Simulation summary

ordered Ge0.3Si0.7 [No. 8] | LDA | lowest optical phonon at the zone centre (negative if imaginary): 90.80 cm⁻¹
TiGeO4 [No. 65], +1.6% biaxial strain parallel to (001), zero out-of-plane strain | PBE | lowest optical phonon at the zone centre (negative if imaginary): -71.06 cm⁻¹
NbAl5 [P6322] | PBE | lowest optical phonon at the zone centre (negative if imaginary): 119.3 cm⁻¹
TiO2 [No. 154] | PW91 | lowest optical phonon at the zone centre (negative if imaginary): -43.53 cm⁻¹